Calculated properties

r²SCAN-L gives Ti3Si2Ge4 (C2) a density of states within about 0.4 eV of the Fermi energy of 0.441 states/eV per atom.